DFT results

Compound  Symmetry  Theory  Remark  Result
Tl2U2SnSe6  C2/m  r2SCAN+rVV10  -  magnetization M 0.00 μB per atom
Na₂SrAg₂As₂  R3̄m  DFT-r2SCAN  -  intensity reflection coefficient at 450 nm 40 %; intensity reflection coefficient at 550 nm 40 %; intensity reflection coefficient at 633 nm 36 %; intensity reflection coefficient at 650 nm 35 %
Ba2TeF2  I4/mmm  r2SCAN+rVV10  -  conduction-band effective mass 0.75 m_0
PrPdHg  P-62m  DFT-r2SCAN  metallic, and in good metals electrons carry most of the heat  Pugh ratio (K/G) 3.19; speed of longitudinal sound waves 3.40 km s⁻¹; transverse speed of sound 1.60 km s⁻¹; mean acoustic wave velocity 1.80 km s⁻¹; Debye temperature θD 188 K; amorphous limit of the lattice thermal conductivity 0.45 W/mK
K₄P₂S₆·4H₂O  P2₁/c  DFT-r2SCAN  -  elastic stiffness constant C44 11.1 GPa; elastic stiffness constant C55 11.8 GPa; elastic stiffness constant C66 9.5 GPa; elastic stiffness constant C15 -2.0 GPa; elastic stiffness constant C25 4.1 GPa; elastic stiffness constant C35 -0.4 GPa
KCdRhF₆  Imma  r2SCAN shifted to the HSE06 gap  -  photon energy hν at the 1 per micron onset of direct absorption 3.65 eV; calculated E_onset − Eg 0.21 eV; photon energy hν at the 10 per micron onset of direct absorption 3.97 eV; direct absorption coefficient at 589 nm 0.00 per μm; ideal PCE at 0.5 μm absorber thickness (direct transitions only) 0.7 %
Y₄CuGa  C2/c  DFT-r2SCAN  -  Vzz at the Cu nucleus 8.29 ×10²¹ V/m²; EFG asymmetry (Cu) 0.47; Cu NQCC (absolute value) 44.1 MHz; highest-frequency Cu NQR line 22.9 MHz; Vzz at the Ga nucleus 6.67 ×10²¹ V/m²; EFG asymmetry (Ga) 0.04
Ti3MnPd4  P4/mmm  DFT-r2SCAN  elastically unstable  density ρ 8.48 g/cm³
Y₅Co₂Ge  I4/mcm  DFT-r2SCAN  -  DOS at EF 0.59 per eV per atom
K₄CaBr₆  R3̄c  r2SCAN with spin–orbit coupling  -  SOC-corrected r2SCAN band gap 4.97 eV
CoNiSi₄  P4/mmm  DFT-r2SCAN  -  Vzz at the Co nucleus 0.37 ×10²¹ V/m²; EFG asymmetry (Co) 0.00; Co NQCC (absolute value) 3.71 MHz; highest-frequency Co NQR line 0.795 MHz; Vzz at the Si nucleus -1.14 ×10²¹ V/m²; EFG asymmetry (Si) 0.94
C3H4ON2S  P-1  r2SCAN+rVV10  -  elastic stiffness constant C44 18.3 GPa; elastic stiffness constant C55 15.5 GPa; elastic stiffness constant C66 7.9 GPa; elastic stiffness constant C14 -2.5 GPa; elastic stiffness constant C15 6.4 GPa; elastic stiffness constant C16 0.7 GPa